Calculated properties

rev-vdW-DF2 predicts that BH(ads) on Ir(111) has a shortest B-Ir distance (adsorbate B, surface Ir) of 2.11 angstrom and an adsorbate B–H bond length of 1.20 angstrom.